Simulation summary

## [TaF₂(OH)₃(H₂O)] in water, singlet state, distorted octahedral geometry
ωB97M-V/SMD//B3LYP-D4 with no outer waters results
lowest Ta–F WBI: 0.62
largest Ta–F Wiberg bond order: 0.64
minimum Ta–OH Wiberg bond order: 0.86
greatest Wiberg bond index from Ta to a hydroxido ligand: 1.04
tantalum–water Wiberg bond order (WBO): 0.29